With r2SCAN, we obtain for a Ga–N defect pair (Ga_Ge–N_O) in rutile GeO2 (in its lowest form at each charge) (remark: depends on the cell's size; not checked against measurements) a minimum principal component of the elastic dipole tensor, charge state +4, Fermi level at the valence band maximum (positive for expansion) of 18.3 eV, a median eigenvalue of Pij for q = +4 and EF = Ev (positive = lattice expansion) of 24.4 eV and a P_max(q = +4, EF = E_VBM), largest eigenvalue of the elastic dipole tensor (positive = expansion) of 35.5 eV.
With DD-r2SCAN, we obtain for a Be–P defect pair (Be_In–P_In) in zinc-blende InP (space group #216) (in its lowest form at each charge) a minimum principal component of the elastic dipole tensor, charge state -1, Fermi level at the valence band maximum (positive for expansion) of -20.7 eV, a median eigenvalue of Pij for q = -1 and EF = Ev (positive = lattice expansion) of -19.7 eV and a P_max(q = -1, EF = E_VBM), largest eigenvalue of the elastic dipole tensor (positive = expansion) of -2.8 eV.